Simulation summary

α-cristobalite SiO₂(101) surface with 4.9 single silanol groups per nm², band of the Si-O stretch of OH bonded to Hf and Si (one mode per cell) at the reacting site after the step Ge-O-H* + HfCl4 → Ge-O-HfCl3* + HCl (earlier: GeCl4 binds at O-H and loses Cl as HCl, then H2O replaces the grafted group's Cl with OH, releasing HCl (three times)), 1.6 nm² cell | r2SCAN+rVV10 (remark: not checked against measurements; the product may have lower forms; less sure, as it couples to atoms that were held) | infrared intensity (per cell, field normal to the surface) 33 km/mol
clean (110) surface of molybdenum, intact adsorbed SiH2(NEt2)2, coverage 0.65 per nm² | r2SCAN on r2SCAN+rVV10 geometries (remark: at best metastable, as a reacted form is lower) | work function with the adsorbate 3.53 eV
zinc-blende gallium monoarsenide, H-vacancy pair (Hᵢ–V(Ga)), net spin 2 μB at charge 0 and 1 μB at charge -1 | DD-r2SCAN (remark: the spin is unsure; from an extrapolated curve; such barriers missed their lab check, and real ones can be far lower) | classical capture barrier from the configuration-coordinate curves (electron capture at charge 0) 2.48 eV | Marcus capture barrier (electron capture at charge 0) 1.93 eV | classical capture barrier from the configuration-coordinate curves (hole capture at charge -1) 0.01 eV | Marcus capture barrier (hole capture at charge -1) 0.00 eV
Al(CH3)2 adsorbed on Al/Rh-terminated RhAl(110) precovered with 15.8 Al per nm², 1.01 nm² cell | r2SCAN+rVV10//rev-vdW-DF2 (remark: the same calculation in rev-vdW-DF2 missed its lab check on clean surfaces) | formation energy (against Al(s), CH4(g) and H2(g)) 0.70 eV | change in adsorption energy from the clean surface (positive if weaker) 0.92 eV
gaseous WCl5(NHtBu), name: (tert-butylamido)pentachlorotungsten | G0W0@ωB97X-D3(BJ)//ωB97X-D3(BJ) (remark: not checked against measurements) | binding energy of occupied level 25 (counted from the highest, with levels of like energy grouped) 24.6 eV | binding energy of occupied level 26 (counted from the highest, with levels of like energy grouped) 25.0 eV | binding energy of occupied level 27 (counted from the highest, with levels of like energy grouped) 25.5 eV | binding energy of occupied level 28 (counted from the highest, with levels of like energy grouped) 28.4 eV
hydroxylated (1̄11) facet of m-ZrO₂ bearing 2.3 terminal and 2.3 bridging OH groups plus 2.3 adsorbed H₂O per nm², In atom (in C2H6In; bonded to 2 C, and to 2 O of the surface) of the adsorbed product of the step O-H* + InMe3 → O-InMe2* + CH4, coverage 0.75 per nm² | r2SCAN on r2SCAN+rVV10 geometries (remark: the product may have lower forms) | Bader charge of In (ground state) 1.44 e | Bader charge of In (with the core hole, counting its charge) 1.84 e | adsorbate's gain of Bader electrons with the core hole (which overstates the charge transfer) 0.22
unsupported (101) nanosheet comprising 6 cationic layers of t-Hf₀.₅Zr₀.₅O₂ (P42/nmc), indexed on a 3.6 × 3.6 × 5.2 Å cell, Hf and Zr in alternate planes, 1×2 cell, bare, doped with 1 Si for Hf per 90 Å² cell, dopants in the second cation layer at the face with the lower vacuum level before doping | one-shot HSE06 on r2SCAN+rVV10 orbitals and geometries (remark: not checked against measurements) | solution energy (taking up α-cristobalite and giving off monoclinic HfO2) 0.776 eV per Si
clean (0001) surface of titanium, surface Ti atom (bonded to H and 9 Ti; level with the adsorbate-free surface's top heavy atom; one of 2 alike) beside the adsorbed product of the step H2O → OH* + H* (H2O dissociates at a bond to H), coverage 0.84 per nm² | r2SCAN on r2SCAN+rVV10 geometries (remark: the product may have lower forms) | Bader charge of Ti (ground state) 0.00 e | Bader charge of Ti (with the core hole, counting its charge) -0.56 e
gaseous Si(NEt2)2, name: bis(diethylamido)silicon | G0W0@ωB97X-D3(BJ)//ωB97X-D3(BJ) | binding energy of occupied level 1 (counted from the highest, with levels of like energy grouped) 7.7 eV | binding energy of occupied level 2 (counted from the highest, with levels of like energy grouped) 8.7 eV | binding energy of occupied level 3 (counted from the highest, with levels of like energy grouped) 9.2 eV | binding energy of occupied level 4 (counted from the highest, with levels of like energy grouped) 11.4 eV | binding energy of occupied level 5 (counted from the highest, with levels of like energy grouped) 12.2 eV | binding energy of occupied level 6 (counted from the highest, with levels of like energy grouped) 12.3 eV
cubic yttrium sesquioxide in No. 206, interstitial B atom (Bᵢ) | DD-RSH-CAM (remark: a lower state may be missing; the carriers may be the host's own; a charge may not be stable; a further charge may be stable; this method missed its lab check) | lowest stable charge -3 e
near-interface Si_Hf plus H in an a-HfO₂/a-InGaZnO₄ stack, 2.6 Å into the amorphous HfO2 from interface 1 | TASK (remark: one site in one model; includes a wider rearrangement of the stack; involves a charge at which the stack's own anions bond to each other; its depth differs with its charge; the same calculation in HSE06 missed its lab check) | transition level above valence band of amorphous InGaZnO4 (+3/+1) 0.25 eV
antiparallel bilayer of CdI2-type ZnBr2 on HfSe2 with its upper layer shifted 5/6 of the cell's long diagonal from AbC CbA stacking, sites lettered from the bottom, anions in capitals, strained to a common lattice, AbC AcB is at 1/3 | r2SCAN+rVV10 (remark: not checked against measurements) | energy relative to AbC AcB stacking 41.23 meV per unit cell | interlayer spacing between the facing atomic planes 3.568 Å | electrostatic potential step (vacuum above minus below) 81.6 mV
dititanium nitride in No. 136, Br hopping between interstitial positions, in the slowest direction, within the (001) plane | r2SCAN + harmonic transition-state theory (remark: not checked against measurements; the small cell strains the saddle, raising its energy; one saddle of the network is mostly a move of host atoms, with an assumed prefactor; rough, as the barrier is comparable to kT) | log10 of the diffusivity in m²/s (100 °C) -38.2 | log10 of the diffusivity in m²/s (400 °C) -24.1 | log10 of the diffusivity in m²/s (800 °C) -17.7 | activation energy of diffusion (Arrhenius slope at 400 °C) 2.32 eV | log10 of the diffusion prefactor D0 in m²/s (400 °C) -6.7
lone W adatom on 3% biaxially compressed Cu(110) | PBEsol (remark: not checked against measurements; the adatom is metastable, as it's lower once it enters or rearranges the surface; the adatom is partly embedded, or the surface buckles under it) | hopping diffusion barrier in the easiest direction 0.419 eV | hopping diffusion barrier in the second easiest direction 2.623 eV | barrier for exchange with a surface atom 0.162 eV
an intermediate of the gas-phase reaction Hf(CH3O)(MeCp)2(CH3) + SiH(NH2)3 → HfH(MeCp)2(CH3) + Si(NH2)3(OCH3), singlet, with both the old and the new bonds; second reactant: a molecular model of a hydride on nitride; surface modeled: silicon nitride | PW6B95-D3(BJ)//ωB97X-D3(BJ) (remark: not checked against measurements) | enthalpy at 298 K relative to the separated reactants -1.8 kJ/mol
Sn at the Σ5 (210)[001] symmetric tilt grain boundary in bcc W, substituting for W, 1.11 solute atoms per nm² | PBEsol + spin-orbit coupling + Landauer transport (remark: the same calculation in r2SCAN missed its lab check on pure metals' clean boundaries; may not be converged) | specific resistance added to the clean boundary's 0.080 fΩ m² | specific resistance 1.67 fΩ m² | mean electron reflection probability 57.0 % | Landauer conductance per area 0.3405 ×10¹⁵ S/m²
gaseous Te(NH2)(NHtBu)⁻, doublet, anion of: amido(tert-butylamido)tellurium | ωB97X-D3(BJ) | Hirshfeld charge on the Te atom -0.20 e | Hirshfeld charge on the amido ligand -0.35 e | Hirshfeld charge on the tert-butylamido ligand -0.45 e | Hirshfeld spin population on the Te atom 0.51 | Hirshfeld spin population on the amido ligand 0.23 | Hirshfeld spin population on the tert-butylamido ligand 0.25
(0001) face of hexagonal-phase La₂O₃ after hydroxylation, with OH at an areal density of 10.0 nm⁻², surface O atom (bonded to 5 La; 3.3 Å below the adsorbate-free surface's top heavy atom) beside the adsorbed product of the step O-AlCl2* + H2O → O-AlCl(OH)* + HCl (earlier: AlCl3 monomer binds at O-H and loses Cl as HCl), coverage 0.83 per nm² | PBEsol ΔSCF on r2SCAN+rVV10 geometries (remark: its lab check passed, but had no case like this; one of several forms of this termination; the surface is metastable, as it has a lower form; the substrate's O line converged slowly; the product may have lower forms; a little less sure, as it converged slowly) | core-level O 1s binding-energy shift (relative to the substrate's own line) -0.46 eV
wurtzite AlN in P63mc, Zr on Al's site next to a vacancy of Al, charge -1, spin 1/2, about C1 symmetry, nucleus: Al with 4 N at 1.86 to 1.89 Å, 1.89 Å from the atom with the most spin | HSE06 (remark: the isotropic part lacks core polarization) | isotropic ²⁷Al hyperfine coupling a -25.8 MHz | axial ²⁷Al hyperfine coupling b (A∥ = a + 2b) 1.24 MHz
gaseous Ge(NH2)(dmamp), name: amido(1-dimethylamino-2-methyl-2-propoxo)germanium | ωB97M-V//ωB97X-D3(BJ) (remark: not checked against measurements; the ion is at best metastable; a dipole-bound anion wouldn't show in this basis) | adiabatic electron affinity (the anion is rearranged) -0.35 eV
cubic zinc monosulfide, Cr atom occupying a Zn lattice site (Cr(Zn)) | r2SCAN with HSE06 band edges (remark: less sure for a partly filled d or f shell; the host's gap may be too narrow; this method missed its lab check) | transition level above valence band (+1/0) 1.21 eV | transition level below conduction band (+1/0) 2.17 eV | transition level above valence band (0/-1) 2.55 eV | transition level below conduction band (0/-1) 0.83 eV [lab value: ZnS (phase not stated): defect level above the valence band 1 eV (for Cr, donor (0/+), substitutional on cation site), defect level above the valence band 1.74 eV (for Cr, donor (0/+), substitutional on cation site), defect level above the valence band 2.78 eV (for Cr, single acceptor (0/-), optical value)]
Si₂H₆/Ir(111) precovered with hfac at a density of 1.9 nm⁻², 1.61 nm² cell, hfac: hexafluoroacetylacetonate | rev-vdW-DF2 (remark: an adsorbed state may be short-lived; only a state on top of the layer, and a chemisorbed one may have been missed; it may split as it lands) | longest Si-H bond length within the adsorbate 1.50 Å | Si-Si bond length within the adsorbate 2.35 Å
gas-phase reaction MoH2Cp2 + SiF(OSiH3)3 → MoH2CpF + Si(OSiH3)3(cyclo[CHCHCHCHCH]), second reactant: a molecular model of a fluoride; surface modeled: silica | transition-state theory with Eckart tunneling on ωB97M-V//ωB97X-D3(BJ) (remark: not checked against measurements) | log10 of the rate constant in cm³ molecule⁻¹ s⁻¹ (100 °C, high-pressure limit) -45.9 | log10 of the rate constant in cm³ molecule⁻¹ s⁻¹ (200 °C, high-pressure limit) -39.8 | log10 of the rate constant in cm³ molecule⁻¹ s⁻¹ (300 °C, high-pressure limit) -35.8 | log10 of the rate constant in cm³ molecule⁻¹ s⁻¹ (400 °C, high-pressure limit) -33.0
hydroxylated wurtzite ZnO(0001), with 5.6 bridging OH per nm², O atom (in C3H9O3Sn; bonded to C and Sn; one of 2 alike) of the adsorbed product of the step O-H* + Sn(OMe)4 → O-Sn(OMe)3* + MeOH, coverage 0.92 per nm² | HSE06 ΔSCF on r2SCAN+rVV10 geometries (remark: its lab check passed, but had no case like this; the slab has an unscreened polarization field; the slab's own field lowers the top's lines by roughly 0.2 eV against the substrate's; the product may have lower forms) | core-level O 1s binding energy (from the vacuum level of the adsorbate-free surface, calibrated to one measured line) 534.26 eV | core-level O 1s binding-energy shift (relative to the substrate's own line) 1.14 eV
slab model of the antipolar orthorhombic Pbca HfO₂ (001) surface (free-standing, 6 cation layers), indexed on a 10.0 × 5.2 × 5.0 Å cell, bare, doped with 1 Si for Hf per 52 Å² cell, dopants in the middle layers | r2SCAN on r2SCAN+rVV10 geometries (remark: not checked against measurements) | solution energy (taking up α-cristobalite and giving off monoclinic HfO2) 2.220 eV per Si | magnitude of the change on doping in the vacuum-level step 0.08 eV
non-crystalline In–Ga–Zn oxide with [In]:[Ga]:[Zn] = 3:2:1, In atom (with a share of the trapped electrons; neighbours O at 2.14, 2.15, 2.18, 2.24 and 2.39 Å; nearest metal In at 3.11 Å; 1.97 Å from the defect) at an O vacancy with one H 2.8 Å away (charge -1; as H on metal; the missing O was bonded to 4 In; the metals nearest to the vacant site are In at 1.7 Å, In at 2.0 Å, In at 2.2 Å, In at 2.4 Å and Ga at 3.4 Å) | r2SCAN (remark: a learned potential made the glass; it may ionize in a larger cell; metals trap two of the electrons, and in HSE06 such forms are almost never as stable as charge +1) | gain of s electrons in the atom's sphere (relative to the same atom without the defect) 0.04
the gas-phase abstraction Ir(Me-amd)(CO)2 + O → Ir(CH3NC(CH2)NCH3)(CO)2 + OH, Me-amd: N,N'-dimethylacetamidinate | PBE0-D3(BJ)//ωB97X-D3(BJ) (remark: the same calculation in ωB97M-V missed its lab check on activation energies) | activation enthalpy at 298 K (from separated reactants, triplet path) -29.6 kJ/mol
bare a-InGaZnO₄, band of the rock of CH3 bonded to Ga (2 modes per cell) at the reacting site after the step AlMe2* → AlMe* + Me* (earlier: AlMe3 monomer dissociates at its bond to Me), 1.2 nm² cell | r2SCAN+rVV10 (remark: such values missed their lab check in r2SCAN+rVV10; one small patch, and a learned potential made the glass; the product may have lower forms) | harmonic wavenumber of the band's lowest mode 749 cm-1 | harmonic wavenumber of the band's highest mode 775 cm-1
Si(100)-(2×1) with every dimer capped by one OH and one H, the OH groups aligned on one side of the row, C atom (in C10H10Ni; bonded to H, 2 C and Ni; one of 8 alike) of reacted NiCp2 (inserted into a surface Si-Si bond), coverage 0.85 per nm² | PBEsol ΔSCF on r2SCAN+rVV10 geometries (remark: not checked against measurements; the surface is metastable, as it has a lower form; other products may be lower) | core-level C 1s binding-energy shift (relative to C bonded to 4 H in gaseous CH4) -1.66 eV
a single Mo adatom at a B step (with a triangular microfacet) of Ag(111) | transition-state theory on r2SCAN+rVV10 (remark: this method missed its lab check on barriers; the adatom is metastable, as it's lower once it enters or rearranges the surface; only a scale, as the barrier is under 3 kT) | rate per path of hopping on the terrace (25 °C) 3.6e+11 s⁻¹ | rate per path of hopping on the terrace (100 °C) 4.5e+11 s⁻¹ | rate per path of hopping on the terrace (250 °C) 5.9e+11 s⁻¹ | rate per path of hopping on the terrace (400 °C) 6.8e+11 s⁻¹
magnesium monoxide in No. 225, vacancy-N pair (V(Mg)–N(O)), charge 0, spin 1/2, about Cs symmetry, nucleus: Mg with 5 O at 2.03 to 2.16 Å and 1 N at 2.21 Å, 2.21 Å from the atom with the most spin, mean of 2 alike | HSE06 (remark: this charge is never the stable one; the isotropic part lacks core polarization) | principal ²⁵Mg hyperfine value (smallest in size) 2.47 MHz | principal ²⁵Mg hyperfine value (middle in size) 2.88 MHz | principal ²⁵Mg hyperfine value (largest in size) 2.96 MHz
Rh(CH₂CHCH₂)₃ on CO-precovered Rh(211) (7.3 CO/nm²), 1.78 nm² cell | RPBE//rev-vdW-DF2 (remark: the same calculation in rev-vdW-DF2 missed its lab check on clean surfaces; an adsorbed state may be short-lived; it may split as it lands; it binds differently on the clean surface) | change in adsorption energy from the clean surface (positive if weaker) 3.36 eV